Relaxed structures from a DFT study of a neutral Ga atom on Si's site in H-covered Si(001)-2×1, strained by −3.0% in its plane

They can include metastable forms, forms that only their symmetry keeps from distorting, and reference structures, such as a clean host or a free molecule. Many lattices were held, and may come from another functional. Learned potentials proposed many of the starting structures, and made any amorphous part.

A slab (1 Ga, 48 H and 223 Si atoms, net moment 1 μB), relaxed in r2SCAN+rVV10 with the first 64 atoms held:
272
Lattice="14.9135 0 0 0 14.9135 0 0 0 32.5" pbc="T T F"
H 1.111 1.864 6
H 2.618 1.864 6
H 4.839 1.864 6
H 6.346 1.864 6
H 8.568 1.864 6
H 10.074 1.864 6
H 12.296 1.864 6
H 13.803 1.864 6
H 1.111 5.593 6
H 2.618 5.593 6
H 4.839 5.593 6
H 6.346 5.593 6
H 8.568 5.593 6
H 10.074 5.593 6
H 12.296 5.593 6
H 13.803 5.593 6
H 1.111 9.321 6
H 2.618 9.321 6
H 4.839 9.321 6
H 6.346 9.321 6
H 8.568 9.321 6
H 10.074 9.321 6
H 12.296 9.321 6
H 13.803 9.321 6
H 1.111 13.049 6
H 2.618 13.049 6
H 4.839 13.049 6
H 6.346 13.049 6
H 8.568 13.049 6
H 10.074 13.049 6
H 12.296 13.049 6
H 13.803 13.049 6
Si 0 1.864 6.993
Si 3.728 1.864 6.993
Si 7.457 1.864 6.993
Si 11.185 1.864 6.993
Si 0 5.593 6.993
Si 3.728 5.593 6.993
Si 7.457 5.593 6.993
Si 11.185 5.593 6.993
Si 0 9.321 6.993
Si 3.728 9.321 6.993
Si 7.457 9.321 6.993
Si 11.185 9.321 6.993
Si 0 13.049 6.993
Si 3.728 13.049 6.993
Si 7.457 13.049 6.993
Si 11.185 13.049 6.993
Si 0 0 8.38
Si 3.728 0 8.38
Si 7.457 0 8.38
Si 11.185 0 8.38
Si 0 3.728 8.38
Si 3.728 3.728 8.38
Si 7.457 3.728 8.38
Si 11.185 3.728 8.38
Si 0 7.457 8.38
Si 3.728 7.457 8.38
Si 7.457 7.457 8.38
Si 11.185 7.457 8.38
Si 0 11.185 8.38
Si 3.728 11.185 8.38
Si 7.457 11.185 8.38
Si 11.185 11.185 8.38
Si 1.864 -0.001 9.762
Si 5.592 0.001 9.769
Si 1.864 3.729 9.762
Si 5.593 3.73 9.77
Si 9.322 3.727 9.763
Si 13.05 3.727 9.769
Si 1.864 7.459 9.762
Si 5.591 7.459 9.769
Si 9.322 7.456 9.763
Si 13.049 7.456 9.769
Si 1.862 11.191 9.76
Si 5.593 11.187 9.769
Si 9.321 11.185 9.763
Si 13.05 11.186 9.769
Si 9.322 14.912 9.763
Si 13.05 14.908 9.767
Si 1.864 1.863 11.143
Si 9.324 1.862 11.147
Si 1.864 5.594 11.145
Si 9.322 5.591 11.148
Si 1.855 9.328 11.139
Si 9.318 9.321 11.148
Si 1.865 13.052 11.15
Si 5.594 1.865 11.16
Si 13.057 1.858 11.153
Si 5.592 5.595 11.16
Si 13.051 5.591 11.158
Si 5.589 9.324 11.159
Si 13.048 9.322 11.156
Si 9.321 13.049 11.151
Si 13.048 13.048 11.162
Si 5.591 13.051 11.162
Si 0.01 1.862 12.541
Si 3.72 1.864 12.536
Si 7.466 1.866 12.541
Si 11.189 1.852 12.53
Si 0.008 5.592 12.542
Si 3.719 5.596 12.54
Si 7.464 5.593 12.54
Si 11.181 5.588 12.54
Si 0.003 9.32 12.541
Si 3.709 9.334 12.528
Si 7.459 9.318 12.541
Si 11.178 9.321 12.536
Si 0.006 13.049 12.542
Si 11.177 13.045 12.546
Si 3.721 13.055 12.545
Si 7.463 13.05 12.543
Si 0.013 -0.001 13.931
Si 3.719 0.007 13.934
Si 7.469 0.003 13.935
Si 0.017 3.726 13.929
Si 3.717 3.727 13.921
Si 7.472 3.73 13.934
Si 11.187 3.712 13.912
Si 0.007 7.456 13.93
Si 3.701 7.475 13.911
Si 7.463 7.456 13.935
Si 11.171 7.458 13.921
Si 0.007 11.184 13.929
Si 3.711 11.189 13.931
Si 7.463 11.183 13.933
Si 11.168 11.179 13.934
Si 11.175 14.911 13.933
Si 1.865 0.003 15.344
Si 5.594 0.013 15.302
Si 9.321 -0.001 15.344
Si 1.87 3.731 15.342
Si 5.587 3.743 15.289
Si 9.345 3.723 15.321
Si 13.054 3.725 15.294
Si 9.326 7.442 15.334
Si 1.861 7.457 15.342
Si 5.567 7.465 15.275
Si 13.043 7.452 15.295
Si 1.859 11.186 15.342
Si 5.587 11.188 15.298
Si 9.314 11.173 15.345
Si 13.046 11.181 15.297
Si 13.051 14.911 15.298
Si 5.572 5.615 16.65
Si 1.869 1.868 16.74
Si 5.599 1.884 16.683
Si 9.322 1.87 16.742
Si 13.052 1.862 16.677
Si 1.863 5.594 16.742
Si 9.336 5.574 16.717
Si 13.055 5.587 16.676
Si 1.859 9.322 16.738
Si 5.585 9.32 16.677
Si 9.31 9.304 16.744
Si 13.043 9.315 16.676
Si 9.318 13.043 16.742
Si 13.048 13.045 16.677
Si 1.863 13.051 16.739
Si 5.589 13.056 16.679
Si 3.764 1.872 18.1
Si 7.43 1.88 18.104
Si 11.219 1.861 18.096
Si 14.885 1.866 18.096
Si 3.763 5.599 18.089
Ga 7.422 5.59 18.084
Si 11.218 5.581 18.082
Si 14.882 5.591 18.097
Si 3.754 9.322 18.098
Si 7.413 9.307 18.101
Si 11.21 9.31 18.095
Si 14.876 9.319 18.095
Si 7.421 13.049 18.096
Si 11.216 13.042 18.096
Si 14.88 13.048 18.097
Si 3.758 13.053 18.099
Si 3.774 0.006 19.487
Si 7.41 0.005 19.489
Si 14.867 0.001 19.484
Si 3.787 3.738 19.486
Si 7.42 3.722 19.531
Si 11.231 3.725 19.486
Si 14.871 3.728 19.487
Si 11.217 7.442 19.48
Si 3.772 7.457 19.488
Si 7.383 7.468 19.526
Si 14.861 7.455 19.485
Si 3.77 11.186 19.486
Si 7.402 11.181 19.488
Si 11.228 11.176 19.483
Si 14.864 11.183 19.483
Si 11.231 14.909 19.484
Si 1.863 0.002 20.785
Si 1.873 3.731 20.782
Si 9.33 3.703 20.802
Si 1.859 7.459 20.786
Si 9.309 7.453 20.786
Si 1.859 11.186 20.784
Si 9.316 11.173 20.78
Si 9.322 14.911 20.784
Si 5.591 0.006 20.964
Si 13.049 -0.001 20.959
Si 5.597 3.721 20.976
Si 13.05 3.724 20.96
Si 5.578 7.475 20.984
Si 13.038 7.452 20.956
Si 5.586 11.184 20.965
Si 13.045 11.181 20.957
Si 1.868 1.867 22.142
Si 1.862 5.594 22.142
Si 9.319 5.585 22.143
Si 1.86 9.323 22.145
Si 9.322 9.314 22.15
Si 9.316 13.041 22.136
Si 1.857 13.05 22.14
Si 9.339 1.849 22.165
Si 5.587 1.862 22.4
Si 13.049 1.861 22.381
Si 5.586 5.594 22.388
Si 13.046 5.59 22.377
Si 5.574 9.331 22.406
Si 13.043 9.316 22.376
Si 13.045 13.047 22.373
Si 5.586 13.051 22.383
Si 0.095 1.863 23.65
Si 11.087 13.044 23.645
Si 0.085 13.051 23.65
Si 3.628 1.862 23.667
Si 7.554 1.857 23.661
Si 11.104 1.852 23.677
Si 0.089 5.593 23.652
Si 3.628 5.595 23.659
Si 7.549 5.588 23.657
Si 11.089 5.589 23.653
Si 0.086 9.32 23.653
Si 3.618 9.332 23.672
Si 7.548 9.318 23.657
Si 11.092 9.319 23.66
Si 3.624 13.05 23.655
Si 7.549 13.046 23.651
Si 0.658 -0.001 24.919
Si 0.658 3.728 24.916
Si 3.05 3.731 24.923
Si 8.128 3.725 24.922
Si 10.521 3.726 24.922
Si 0.658 7.457 24.919
Si 3.05 7.458 24.924
Si 8.125 7.453 24.922
Si 10.518 7.452 24.919
Si 0.649 11.188 24.918
Si 3.039 11.195 24.929
Si 8.127 11.183 24.918
Si 10.519 11.185 24.918
Si 3.049 14.91 24.924
Si 8.129 14.905 24.923
Si 10.523 14.898 24.928
H 0.07 0 26.289
H 0.072 3.726 26.288
H 3.628 3.732 26.298
H 7.549 3.724 26.297
H 11.099 3.737 26.298
H 0.072 7.456 26.291
H 3.628 7.455 26.299
H 7.546 7.454 26.297
H 11.1 7.452 26.293
H 0.059 11.191 26.288
H 3.618 11.202 26.304
H 7.545 11.189 26.291
H 11.101 11.2 26.291
H 3.63 14.901 26.298
H 7.545 14.894 26.296
H 11.1 14.869 26.303

A slab (1 Ga, 48 H and 223 Si atoms, net moment 1 μB), relaxed in r2SCAN+rVV10 with the first 64 atoms held:
272
Lattice="14.9135 0 0 0 14.9135 0 0 0 32.5" pbc="T T F"
H 1.111 1.864 6
H 2.618 1.864 6
H 4.839 1.864 6
H 6.346 1.864 6
H 8.568 1.864 6
H 10.074 1.864 6
H 12.296 1.864 6
H 13.803 1.864 6
H 1.111 5.593 6
H 2.618 5.593 6
H 4.839 5.593 6
H 6.346 5.593 6
H 8.568 5.593 6
H 10.074 5.593 6
H 12.296 5.593 6
H 13.803 5.593 6
H 1.111 9.321 6
H 2.618 9.321 6
H 4.839 9.321 6
H 6.346 9.321 6
H 8.568 9.321 6
H 10.074 9.321 6
H 12.296 9.321 6
H 13.803 9.321 6
H 1.111 13.049 6
H 2.618 13.049 6
H 4.839 13.049 6
H 6.346 13.049 6
H 8.568 13.049 6
H 10.074 13.049 6
H 12.296 13.049 6
H 13.803 13.049 6
Si 0 1.864 6.993
Si 3.728 1.864 6.993
Si 7.457 1.864 6.993
Si 11.185 1.864 6.993
Si 0 5.593 6.993
Si 3.728 5.593 6.993
Si 7.457 5.593 6.993
Si 11.185 5.593 6.993
Si 0 9.321 6.993
Si 3.728 9.321 6.993
Si 7.457 9.321 6.993
Si 11.185 9.321 6.993
Si 0 13.049 6.993
Si 3.728 13.049 6.993
Si 7.457 13.049 6.993
Si 11.185 13.049 6.993
Si 0 0 8.38
Si 3.728 0 8.38
Si 7.457 0 8.38
Si 11.185 0 8.38
Si 0 3.728 8.38
Si 3.728 3.728 8.38
Si 7.457 3.728 8.38
Si 11.185 3.728 8.38
Si 0 7.457 8.38
Si 3.728 7.457 8.38
Si 7.457 7.457 8.38
Si 11.185 7.457 8.38
Si 0 11.185 8.38
Si 3.728 11.185 8.38
Si 7.457 11.185 8.38
Si 11.185 11.185 8.38
Si 1.865 0.003 9.764
Si 5.592 0.005 9.771
Si 1.865 3.733 9.765
Si 5.59 3.731 9.765
Si 9.328 3.718 9.754
Si 13.049 3.728 9.772
Si 1.865 7.459 9.765
Si 5.591 7.461 9.77
Si 9.323 7.453 9.763
Si 13.048 7.455 9.772
Si 1.864 11.186 9.765
Si 5.586 11.195 9.76
Si 9.324 11.182 9.758
Si 13.048 11.181 9.772
Si 9.322 14.908 9.764
Si 13.048 14.911 9.771
Si 1.866 1.867 11.149
Si 9.329 5.574 11.137
Si 9.311 9.322 11.147
Si 1.862 13.052 11.149
Si 5.594 1.871 11.165
Si 9.323 1.86 11.152
Si 13.051 1.863 11.161
Si 1.873 5.597 11.152
Si 5.601 5.592 11.16
Si 13.051 5.592 11.164
Si 1.861 9.323 11.151
Si 5.584 9.339 11.15
Si 13.039 9.317 11.165
Si 9.318 13.043 11.153
Si 13.046 13.047 11.161
Si 5.589 13.053 11.165
Si 0.008 1.864 12.543
Si 3.722 1.872 12.546
Si 7.466 1.864 12.545
Si 11.181 1.862 12.545
Si 0.011 5.595 12.544
Si 3.732 5.606 12.548
Si 7.481 5.586 12.511
Si 11.178 5.593 12.547
Si 0.001 9.319 12.544
Si 3.719 9.323 12.546
Si 7.446 9.327 12.511
Si 11.165 9.309 12.549
Si 0.004 13.05 12.543
Si 7.459 13.048 12.545
Si 11.176 13.044 12.546
Si 3.717 13.054 12.546
Si 0.009 0 13.932
Si 3.713 0.006 13.934
Si 7.466 -0.001 13.94
Si 0.014 3.729 13.931
Si 3.72 3.739 13.933
Si 7.475 3.74 13.928
Si 11.175 3.727 13.933
Si 11.171 7.45 13.948
Si 0.011 7.457 13.934
Si 3.717 7.466 13.947
Si 0.005 11.185 13.931
Si 3.71 11.189 13.934
Si 7.459 11.172 13.93
Si 11.166 11.178 13.933
Si 11.173 14.91 13.933
Ga 7.477 7.455 13.955
Si 1.861 0.004 15.345
Si 5.588 0.006 15.3
Si 13.048 -0.001 15.3
Si 1.867 3.734 15.343
Si 5.599 3.747 15.294
Si 9.323 3.732 15.345
Si 13.052 3.728 15.299
Si 1.859 7.462 15.346
Si 5.575 7.478 15.325
Si 13.053 7.454 15.3
Si 1.857 11.188 15.344
Si 5.586 11.182 15.299
Si 9.311 11.167 15.341
Si 13.043 11.183 15.298
Si 9.321 14.908 15.345
Si 9.343 7.438 15.38
Si 1.863 1.869 16.741
Si 5.593 1.877 16.676
Si 9.323 1.864 16.742
Si 13.049 1.865 16.679
Si 1.869 5.597 16.742
Si 5.587 5.607 16.687
Si 13.052 5.59 16.681
Si 1.858 9.326 16.744
Si 5.564 9.328 16.701
Si 13.042 9.319 16.679
Si 9.316 13.037 16.74
Si 13.044 13.047 16.678
Si 1.858 13.052 16.742
Si 5.586 13.05 16.679
Si 9.347 5.585 16.766
Si 9.327 9.31 16.754
Si 3.76 1.871 18.097
Si 7.425 1.869 18.095
Si 11.218 1.862 18.101
Si 14.881 1.867 18.099
Si 3.76 5.592 18.109
Si 7.428 5.594 18.095
Si 11.233 5.576 18.121
Si 14.885 5.592 18.1
Si 3.742 9.338 18.12
Si 7.418 9.322 18.095
Si 11.217 9.325 18.112
Si 14.874 9.325 18.1
Si 7.42 13.048 18.096
Si 11.212 13.044 18.098
Si 3.754 13.053 18.1
Si 14.876 13.051 18.099
Si 3.771 0.005 19.486
Si 7.407 0.002 19.484
Si 14.863 0.002 19.486
Si 3.771 3.729 19.495
Si 7.412 3.732 19.488
Si 11.243 3.717 19.504
Si 14.867 3.729 19.49
Si 3.769 7.461 19.492
Si 7.408 7.459 19.487
Si 11.233 7.454 19.492
Si 14.863 7.458 19.486
Si 3.759 11.198 19.503
Si 7.403 11.185 19.488
Si 11.233 11.188 19.498
Si 14.86 11.188 19.49
Si 11.229 14.91 19.487
Si 1.859 0.003 20.785
Si 9.317 0.001 20.784
Si 1.86 3.728 20.791
Si 9.321 3.728 20.787
Si 1.858 7.459 20.789
Si 9.318 7.457 20.786
Si 1.85 11.194 20.797
Si 9.315 11.186 20.785
Si 5.589 0.002 20.96
Si 13.047 0.001 20.964
Si 5.593 3.73 20.962
Si 13.057 3.723 20.976
Si 5.591 7.459 20.962
Si 13.049 7.457 20.967
Si 5.587 11.189 20.965
Si 13.048 11.19 20.972
Si 1.858 1.864 22.146
Si 9.317 1.864 22.143
Si 1.858 5.594 22.144
Si 9.318 5.593 22.143
Si 1.856 9.323 22.145
Si 9.315 9.322 22.143
Si 1.853 13.058 22.15
Si 9.314 13.051 22.142
Si 5.59 1.866 22.38
Si 13.05 1.86 22.39
Si 5.59 5.595 22.38
Si 13.048 5.593 22.385
Si 5.588 9.323 22.381
Si 13.046 9.322 22.385
Si 5.588 13.053 22.382
Si 13.046 13.054 22.388
Si 0.093 1.862 23.664
Si 3.631 1.866 23.653
Si 7.547 1.864 23.655
Si 11.087 1.863 23.655
Si 0.091 5.594 23.66
Si 3.631 5.596 23.652
Si 7.547 5.594 23.655
Si 11.087 5.594 23.655
Si 0.09 9.322 23.661
Si 3.629 9.324 23.653
Si 7.546 9.322 23.656
Si 11.085 9.322 23.654
Si 0.088 13.056 23.666
Si 3.629 13.055 23.653
Si 7.546 13.052 23.656
Si 11.084 13.052 23.654
Si 0.67 0.002 24.932
Si 3.062 0.003 24.922
Si 8.119 0.001 24.922
Si 10.511 0 24.92
Si 0.669 3.73 24.922
Si 3.06 3.731 24.916
Si 8.122 3.729 24.917
Si 10.514 3.729 24.917
Si 0.666 7.458 24.924
Si 3.058 7.459 24.918
Si 8.12 7.458 24.92
Si 10.512 7.458 24.918
Si 0.666 11.188 24.922
Si 3.058 11.189 24.916
Si 8.121 11.187 24.918
Si 10.513 11.187 24.917
H 0.092 0.006 26.307
H 3.651 0.004 26.292
H 7.537 0.002 26.296
H 11.095 -0.001 26.293
H 0.091 3.73 26.297
H 3.644 3.73 26.289
H 7.541 3.728 26.291
H 11.094 3.728 26.291
H 0.088 7.457 26.299
H 3.643 7.459 26.29
H 7.539 7.457 26.294
H 11.094 7.459 26.292
H 0.09 11.186 26.298
H 3.643 11.189 26.289
H 7.541 11.187 26.292
H 11.095 11.188 26.29

A slab (1 Ga, 47 H and 223 Si atoms), relaxed in r2SCAN+rVV10 with the first 64 atoms held:
271
Lattice="14.9135 0 0 0 14.9135 0 0 0 32.5" pbc="T T F"
H 1.111 1.864 6
H 2.618 1.864 6
H 4.839 1.864 6
H 6.346 1.864 6
H 8.568 1.864 6
H 10.074 1.864 6
H 12.296 1.864 6
H 13.803 1.864 6
H 1.111 5.593 6
H 2.618 5.593 6
H 4.839 5.593 6
H 6.346 5.593 6
H 8.568 5.593 6
H 10.074 5.593 6
H 12.296 5.593 6
H 13.803 5.593 6
H 1.111 9.321 6
H 2.618 9.321 6
H 4.839 9.321 6
H 6.346 9.321 6
H 8.568 9.321 6
H 10.074 9.321 6
H 12.296 9.321 6
H 13.803 9.321 6
H 1.111 13.049 6
H 2.618 13.049 6
H 4.839 13.049 6
H 6.346 13.049 6
H 8.568 13.049 6
H 10.074 13.049 6
H 12.296 13.049 6
H 13.803 13.049 6
Si 0 1.864 6.993
Si 3.728 1.864 6.993
Si 7.457 1.864 6.993
Si 11.185 1.864 6.993
Si 0 5.593 6.993
Si 3.728 5.593 6.993
Si 7.457 5.593 6.993
Si 11.185 5.593 6.993
Si 0 9.321 6.993
Si 3.728 9.321 6.993
Si 7.457 9.321 6.993
Si 11.185 9.321 6.993
Si 0 13.049 6.993
Si 3.728 13.049 6.993
Si 7.457 13.049 6.993
Si 11.185 13.049 6.993
Si 0 0 8.38
Si 3.728 0 8.38
Si 7.457 0 8.38
Si 11.185 0 8.38
Si 0 3.728 8.38
Si 3.728 3.728 8.38
Si 7.457 3.728 8.38
Si 11.185 3.728 8.38
Si 0 7.457 8.38
Si 3.728 7.457 8.38
Si 7.457 7.457 8.38
Si 11.185 7.457 8.38
Si 0 11.185 8.38
Si 3.728 11.185 8.38
Si 7.457 11.185 8.38
Si 11.185 11.185 8.38
Si 1.865 0 9.763
Si 5.592 0 9.769
Si 9.322 0 9.763
Si 13.048 0 9.769
Si 1.864 3.728 9.763
Si 5.593 3.729 9.769
Si 9.321 3.728 9.762
Si 13.049 3.729 9.769
Si 1.865 7.457 9.763
Si 5.592 7.457 9.769
Si 9.322 7.457 9.762
Si 13.048 7.457 9.769
Si 1.864 11.185 9.763
Si 5.593 11.184 9.769
Si 9.321 11.185 9.762
Si 13.049 11.184 9.769
Si 1.864 1.864 11.147
Si 9.321 1.865 11.146
Si 1.864 5.593 11.147
Si 9.321 5.593 11.146
Si 1.864 9.321 11.147
Si 9.321 9.321 11.146
Si 1.864 13.049 11.147
Si 9.321 13.049 11.146
Si 5.592 1.864 11.158
Si 13.048 1.865 11.158
Si 5.592 5.593 11.158
Si 13.048 5.593 11.158
Si 5.592 9.32 11.158
Si 13.047 9.32 11.158
Si 5.592 13.049 11.158
Si 13.048 13.049 11.158
Si 0.004 1.865 12.539
Si 3.722 1.864 12.54
Si 7.463 1.864 12.539
Si 11.177 1.865 12.54
Si 0.005 5.593 12.539
Si 3.722 5.593 12.54
Si 7.463 5.593 12.539
Si 11.177 5.593 12.54
Si 0.005 9.319 12.538
Si 3.722 9.32 12.54
Si 7.463 9.32 12.539
Si 11.177 9.32 12.54
Si 0.005 13.048 12.538
Si 3.722 13.049 12.54
Si 7.463 13.048 12.539
Si 11.177 13.049 12.54
Si 0.006 -0.001 13.924
Si 3.719 0 13.927
Si 7.467 0 13.925
Si 11.171 0 13.926
Si 0.007 3.729 13.927
Si 3.715 3.729 13.927
Si 7.466 3.729 13.926
Si 11.17 3.729 13.928
Si 0.007 7.456 13.927
Si 3.717 7.457 13.928
Si 7.467 7.456 13.928
Si 11.171 7.457 13.929
Si 0.008 11.183 13.927
Si 3.715 11.184 13.927
Si 7.466 11.184 13.926
Si 11.171 11.185 13.927
Si 1.861 -0.001 15.327
Si 5.595 0 15.295
Si 9.318 0 15.335
Si 13.045 0 15.293
Si 1.862 3.729 15.335
Si 5.591 3.729 15.293
Si 9.318 3.729 15.338
Si 13.045 3.73 15.294
Si 1.862 7.456 15.334
Si 5.592 7.456 15.294
Si 9.318 7.457 15.34
Si 13.045 7.456 15.295
Si 1.862 11.183 15.335
Si 5.591 11.184 15.293
Si 9.318 11.184 15.338
Si 13.045 11.182 15.293
Si 1.861 1.861 16.724
Si 5.595 1.866 16.673
Si 9.319 1.864 16.732
Si 13.045 1.865 16.671
Si 1.863 5.594 16.731
Si 5.593 5.592 16.674
Si 9.319 5.593 16.736
Si 13.043 5.594 16.676
Si 1.863 9.319 16.731
Si 5.593 9.32 16.674
Si 9.319 9.32 16.736
Si 13.043 9.319 16.676
Si 5.595 13.047 16.672
Si 9.319 13.049 16.731
Si 13.045 13.048 16.67
Si 1.862 13.052 16.724
Si 3.755 1.859 18.08
Si 7.427 1.868 18.094
Si 11.212 1.867 18.09
Si 14.882 1.861 18.082
Si 3.758 5.594 18.089
Si 7.425 5.593 18.096
Si 11.211 5.597 18.099
Si 14.88 5.593 18.087
Si 3.759 9.319 18.089
Si 7.425 9.32 18.095
Si 11.211 9.316 18.099
Si 14.881 9.32 18.087
Si 7.427 13.045 18.093
Si 11.212 13.046 18.09
Si 3.755 13.053 18.08
Si 14.882 13.051 18.082
Si 3.775 -0.001 19.474
Si 7.411 0 19.476
Si 11.234 -0.001 19.472
Si 14.869 -0.001 19.472
Si 3.769 3.721 19.465
Si 7.416 3.732 19.486
Si 11.225 3.73 19.482
Si 14.87 3.724 19.468
Si 3.777 7.456 19.482
Si 7.413 7.457 19.487
Si 11.219 7.456 19.498
Si 14.864 7.456 19.475
Si 3.769 11.191 19.465
Si 7.416 11.182 19.486
Si 11.226 11.182 19.482
Si 14.87 11.189 19.468
Si 1.865 -0.001 20.772
Si 9.325 0 20.769
Si 1.863 3.726 20.771
Si 9.323 3.74 20.796
Si 1.862 7.456 20.773
Si 9.309 7.457 20.809
Si 1.864 11.187 20.77
Si 9.323 11.173 20.796
Si 5.593 -0.001 20.949
Si 13.052 -0.001 20.947
Si 5.582 3.718 20.938
Si 13.055 3.722 20.94
Si 5.582 11.195 20.938
Si 13.055 11.191 20.94
Si 5.597 7.456 20.96
Si 13.051 7.456 20.955
Si 1.865 1.863 22.129
Si 9.325 1.86 22.13
Si 1.862 5.59 22.126
Si 1.861 9.322 22.127
Si 1.866 13.049 22.13
Si 9.325 13.053 22.131
Si 9.312 5.598 22.182
Si 9.312 9.316 22.182
Si 5.593 1.862 22.368
Si 13.053 1.863 22.364
Si 5.579 5.574 22.355
Si 13.059 5.579 22.358
Si 5.579 9.339 22.355
Si 13.059 9.334 22.358
Si 13.053 13.05 22.365
Si 5.594 13.051 22.369
Si 7.555 1.844 23.639
Si 0.096 1.863 23.641
Si 3.635 1.863 23.641
Si 11.097 1.862 23.639
Si 0.096 5.59 23.64
Si 3.63 5.589 23.636
Si 0.096 9.324 23.64
Si 3.63 9.325 23.636
Si 0.096 13.05 23.641
Si 3.635 13.051 23.642
Si 7.555 13.069 23.64
Si 11.097 13.051 23.639
Si 7.494 5.513 23.671
Si 11.126 5.591 23.659
Si 11.126 9.322 23.66
Si 7.494 9.4 23.671
Ga 8.308 7.456 24.676
Si 0.668 0 24.908
Si 3.06 0 24.907
Si 8.133 0 24.91
Si 10.525 0 24.907
Si 0.669 3.727 24.906
Si 3.06 3.727 24.904
Si 8.138 3.68 24.918
Si 10.529 3.722 24.909
Si 0.67 7.457 24.9
Si 3.063 7.457 24.897
Si 0.669 11.186 24.906
Si 3.06 11.187 24.904
Si 8.138 11.233 24.919
Si 10.529 11.191 24.91
Si 10.704 7.457 24.972
H 0.086 0 26.281
H 3.642 0 26.28
H 7.55 0 26.283
H 11.11 0 26.279
H 0.088 3.727 26.279
H 3.644 3.73 26.277
H 7.565 3.667 26.295
H 11.105 3.703 26.286
H 0.094 7.456 26.276
H 3.644 7.457 26.272
H 11.333 7.457 26.322
H 0.088 11.186 26.28
H 3.644 11.183 26.277
H 7.565 11.246 26.295
H 11.105 11.21 26.286
